Computed values

crystal & space group & method & result \\
\hline
C10H13ClN2O4S & C2/m & r2SCAN+rVV10 & average QTAIM atomic volume of C 9.0 Å³; average QTAIM atomic volume of H 5.7 Å³; average QTAIM atomic volume of O 18.0 Å³; average QTAIM atomic volume of N 14.8 Å³; average QTAIM atomic volume of S 5.3 Å³; average QTAIM atomic volume of Cl 31.9 Å³ \\
Sr2Pd4Sb3P & P-4m2 & r²SCAN & average QTAIM atomic volume of Sr 19.1 Å³; average QTAIM atomic volume of Pd 21.6 Å³; average QTAIM atomic volume of Sb 25.5 Å³; average QTAIM atomic volume of P 21.5 Å³ \\